HSE06 gives Ag2Al2Se3Te in #5 (-3% equibiaxial strain in (001)) a theoretical band gap E_g of 2.29 eV.
PBEsol gives SrCa3Rh4Sn4 in #107 a theoretical band gap E_g of 0.00 eV.
PBE0 predicts that lithium fluoride in #194 has a theoretical band gap E_g of 10.66 eV. Experimentally, LiF (rock salt, Fm-3m) has a band gap of 13.7 eV (mostly low-temperature values).
PBEsol gives Mg2STe in P3m1 (at 2 GPa) a theoretical band gap E_g of 1.51 eV.
HSE06+D3(BJ) predicts that Zr2S3Te in P3m1 (on the lattice of Pt2S3Te) (remark: doubtful: it relaxed to a cell whose proportions differ from the given one's by over 8%) has a theoretical band gap E_g of 0.00 eV.
HSE06 predicts that SnGe2Si5 in #121 has a theoretical band gap E_g of 1.02 eV.
EV93 predicts that Hf2VS3Te3 in P3m1 has a theoretical band gap E_g of 0.00 eV.
HSE06 predicts that Ir2InCd in #123 has a theoretical band gap E_g of 0.00 eV.